Computed values

[PBE] trigonal Ga₃AlCu₄O₈ (space group P3̄m1, No. 164): electron effective mass = 0.54 m_0
[PBE] Hg2MoO4 (space group I4/mmm): formation energy per atom = -1.0 eV per atom
[PBEsol] ZnRuP2 (space group R3m), +2.4% biaxial strain in the (0001) plane: strain component in the direction normal to (0001) = -2.618 %
[PBEsol] trigonal Al₂Ga (space group P3̄m1, No. 164), +1.2% biaxial strain in the (0001) plane (remark: without LO-TO splitting): highest Γ-point phonon frequency = 282 cm⁻¹